First-principles data

crystal; symmetry; system; theory; wire grid polarizer contrast ratio at 365 nm [dB]; WGP transmission T (λ = 365 nm) [%]
HfTe; P4/nmm; -; Meep, on r2SCAN; 25.8; 66
MoVFeO7; P-1; gap: own, wavelength: 365, period: 100, width: 30, height: 150; Meep, on r2SCAN+U; 7.2; 83
Co4Ca3Ge4; I-43m; -; Meep, on r2SCAN; 23.6; 65
Fe11O12; P-1; -; Meep, on r2SCAN+U with the gap of HSE06; 3.8; 88
Au3Sc5; P6_3/mcm; -; Meep, on r2SCAN+rVV10; 22.6; 65
Pt7Mn; P4/mmm; -; Meep, on r2SCAN; 27.6; 71
V6Fe4Mn3O24; P-1; -; Meep, on r2SCAN+U+rVV10 with the gap of HSE06; 3.5; 89
VZn2O4; Imma; -; Meep, on r2SCAN+rVV10 with the gap of HSE06; 1.6; 92
WV3; Fm-3m; -; Meep, on r2SCAN; 43.9; 62
Al3Y6O; Cmc2_1; -; Meep, on r2SCAN; 19.4; 63
Ir4Ru; I4/m; -; Meep, on r2SCAN; 34.0; 75
Be2Ni3Si; P-3m1; gap: HSE06, wavelength: 365, period: 100, width: 30, height: 150; Meep, on PBEsol; 17.0; 65